Calculated properties

amorphous In-Ga-Zn-O (In:Ga:Zn = 1:4:1), O atom (bonded to 1 In, 1 Ga and 1 Zn; to 1 In, 1 Ga and 2 Zn without the defect; 2.93 Å from the defect) at an O vacancy holding one H (charge +1; as H on metal; the missing O was bonded to 3 Ga; nearest metals Ga at 1.8 Å, Ga at 2.0 Å, Ga at 2.1 Å, Ga at 2.8 Å and Ga at 3.4 Å) by LAK on r²SCAN geometries (remark: such values missed their lab check; a learned potential made the glass) => ¹⁷O quadrupolar coupling constant C_Q 5.09 MHz
solid Rh2(C14H18)(CO)4 (C14H18 has SMILES CC1=C(C)C2=C(C)C(C)=C(C)C2=C1C), molecular solid, P21/c, 4 f.u. per primitive cell by rev-vdW-DF2 => average Rh–C bond length 2.201 Å, mean bridged Rh-Rh distance 2.930 Å, nearest O–H distance between neighboring molecules 2.41 Å, nearest C–H distance between neighboring molecules 2.73 Å, nearest O–C distance between neighboring molecules 3.05 Å, nearest Rh–C distance between neighboring molecules 4.02 Å
CoAl (space group Pm-3m), free-standing 1.06 nm diameter [111] nanowire, 38 atoms per repeat, as Al19Co19 by r²SCAN on rescaled PBEsol geometries (remark: not checked against measurements) => formation energy per atom relative to the parent bulk crystal at 0 K 0.699 eV per atom, excess energy per unit nominal surface area at 0 K 2.63 J/m^2
amorphous InGaZnO4 of low density (5.53 g/cm³), 24 Zn atoms, defect-free, quenched sample 8 by r²SCAN with semicore states (remark: such values missed their lab check; a learned potential made the glass) => mean absolute C_Q(⁶⁷Zn) (all sites) 24.2 MHz, mean absolute ⁶⁷Zn quadrupolar coupling constant C_Q over the 20 sites coordinated by 4 O atoms 24.3 MHz, mean absolute ⁶⁷Zn quadrupolar coupling constant C_Q over the 3 sites coordinated by 5 O atoms 15.4 MHz
monoclinic (P21/c) ZrO2 with Al on 18.8% of the cation sites and compensating vacancies on 4.69% of the O sites, stress-free, one quasi-random Zr26Al6O61 cell by r²SCAN+rVV10 (remark: not checked against measurements) => pseudocubic lattice parameter, shortest axis 5.063 Å, pseudocubic lattice parameter b$_{pc}$, with a$_{pc}$ ≤ b$_{pc}$ ≤ c$_{pc}$ 5.130 Å, maximum pseudocubic lattice parameter 5.247 Å
Ti_3 on the (101) face of α-cristobalite SiO$_2$, single silanol number 4.9 OH/nm², before reaction with the surface by r²SCAN+rVV10 (remark: this method missed its lab check; may include a change of the surface itself; rests on an intact structure that is metastable against reacting with the surface; the flat form isn't level) => energy of the heaped or upright form less the flat-lying form 0.85 eV
O⁻ production by DEA to gas-phase RuOCl with RuCl as the neutral fragment by CCSD(T)//ωB97X-D3(BJ) (remark: not checked against measurements; some of this molecule's thresholds have a large triples correction; a ground state's spin is unsure) => 0 K thermochemical threshold energy 3.42 eV
gas-phase dissociation IrMe(CO)2 → Ir(CO)2 + CH3 by CCSD(T)//ωB97X-D3(BJ) (remark: not checked against measurements) => BDE at 0 K 2.36 eV
amorphous Hf2Si2O5N2, reaction Si-O + H2O → Si-OH + H-O of one molecule with one Si-O bond, at one 1.59 Å bond picked as typical, with the attacked Si bonded to 3 O and 1 N, and the leaving O to 2 Si at an angle of 171° to the bond by r²SCAN+rVV10 (remark: a learned potential made the glass; other bonds change too; the highest of 2 saddles; rough, as the saddle's unstable mode wasn't resolved; the attacked bond doesn't fully break; a higher saddle may lie on the way) => ΔZPE‡ relative to the separated gas molecule and glass host 0.08 eV
baddeleyite (zirconia), nearest-neighbor $\mathrm{Ge_{Zr}}$–$\mathrm{O_{i}}$ pair, q = 0, 4-fold coordinated O site, host O–Zr bond lengths 2.15–2.27 Å by r2SCAN => Bader charge of one O atom 1.0 Å from the defect center -0.70 e, Bader charge of one O atom 1.9 Å from the defect center -0.69 e, average Bader charge of 3 O atoms 2.2 Å from the defect center -1.32 e, Bader charge of one O atom 2.4 Å from the defect center -1.32 e, Bader charge of one O atom 2.5 Å from the defect center -1.28 e, Bader charge of one O atom 2.8 Å from the defect center -1.31 e
AlN in the wurtzite structure, (0001) layer under equibiaxial strain of +1%, domain-wall-free polarity inversion through the h-BN-like layered structure by RPA@r²SCAN on r²SCAN+rVV10 geometries (remark: not checked against measurements) => ferroelectric switching barrier 359.3 meV per formula unit
polar orthorhombic (Pca21) ZrO2 with Ta on 12.5% of the cation sites and compensating vacancies on 3.12% of the cation sites, stress-free, one quasi-random Zr27Ta4O64 cell, single domain, axis 1 the long one and 3 along the polarization as counted from fluorite by LDA (remark: not checked against measurements) => piezoelectric tensor component d$_{33}$ -4.9 pm/V, piezoelectric tensor component d$_{31}$ -0.9 pm/V, piezoelectric tensor component d$_{32}$ -2.7 pm/V, piezoelectric tensor component d$_{15}$ -1.9 pm/V, piezoelectric tensor component d$_{24}$ 11.5 pm/V, d33,f piezo coefficient of a clamped thin film (c-axis direction) -6.18 pm/V
bixbyite indium oxide (space group Ia$\bar{3}$), nearest-neighbor $\mathrm{N_{O}}$–$\mathrm{Si_{In}}$ pair, charge +3, C1 symmetry, local vibrational mode: the 4th highest of 6, mostly of atoms other than the defect's N and Si by r2SCAN => squared amplitude of the normalised mass-weighted eigenvector on one O atom at a distance of 1.74 Å from the defect Si 0.40, squared amplitude of the normalised mass-weighted eigenvector on one O atom at a distance of 1.73 Å from the defect Si 0.23, KE(O)/KE(mode) for O at 1.83 Å from defect Si (higher ratio of 2 such atoms) 0.15, proportion of the vibrational mode's kinetic energy carried by an O neighbour 1.83 Å away from the Si of the defect (lesser share of 2 such neighbours) 0.13, fraction of the mode's kinetic energy localized on the defect's N atom 0.05
Ge-doped m-Hf$_{0.5}$Zr$_{0.5}$O$_2$ (P21/c), 6.25 cat% Ge, ε$_{xx}$ = ε$_{yy}$ = +3% referred to the polar phase's (111) plane, this phase's own lowest-energy orientation, one SQS realization, Hf$_{15}$Zr$_{15}$Ge$_2$O$_{64}$ by r²SCAN+rVV10 => unit-cell volume per cation site 33.92 Å^3, mean of the two in-plane normal stresses (positive in tension) 1.2 GPa
the aqueous reaction H3PO4 + GeF3(OSiH3) → P(O)(OH)2(OGeF3) + SiH3(OH), undissociated molecules at 1 mol/L in pure water, no explicit solvent by r²SCAN-D4/SMD//B3LYP-D4 (remark: checked against only a few measurements) => reaction Gibbs energy Δ$_r$G at 25 °C 18.2 kJ mol⁻¹
zincblende gallium phosphide, point defect $\mathrm{O_{P}}$, spin magnetic moments of 1 and 0 μB in charge states 0 and -1, respectively by HSE06 => trap level E$_t$ − E$_v$ (0/−) 1.48 eV, trap depth E$_c$ − E$_t$ (0/−) 0.78 eV